First-principles data

Crystal  Symmetry  Case  Method  Result
NbAu2  P6/mmm  +1% biaxial strain in the (0001) plane  r2SCAN meta-GGA  density of electronic states g(E) within roughly 0.2 eV on either side of the Fermi level 0.303 states/eV per atom; total energy per atom referenced to zero strain 4.327 meV per atom; avg. in-plane stress (+ = tension) 4.123 GPa
Co5Ga4Al  No. 123  uniaxial strain ε = +1.5% along [110]  r2SCAN+rVV10  average volume per atom 11.4 A^3/atom
MgZn7O8  No. 8  (100)-plane biaxial strain: +1.6%  mBJ  reciprocal of the direction-averaged inverse hole effective mass 1.226 m_e
CuFe2Si  Fm-3m  -  r2SCAN meta-GGA  magnetization M 1.20 μ_B/atom
barium lithium orthosilicate  No. 121  in the unit cell of Li2BaGeO4  rigid-ion Morse (force field)  elastic tensor component C44 23.55 GPa; isotropic Poisson ratio (VRH) 0.297; polycrystalline longitudinal sound velocity 4.981 km s⁻¹; isotropic aggregate VS 2.676 km s⁻¹; θD from the mean sound velocity 378.1 K
Pt3Co3Ni4  No. 156  in the unit cell of Fe3Co3Ni4  r2SCAN meta-GGA  density of electronic states g(E) within roughly 0.2 eV on either side of the Fermi level 1.086 states/eV per atom; spin polarization near the Fermi level -72.30 %; largest on-site spin moment 1.803 μ_B
gallium(II) oxide  No. 92  -  DFT (PBEsol)  CBM effective mass 0.76 m_e
NaSrSbCl6  P312  -  MACE-MPA-0+D3(BJ) (machine-learned potential)  average volume per atom 29.2 A^3/atom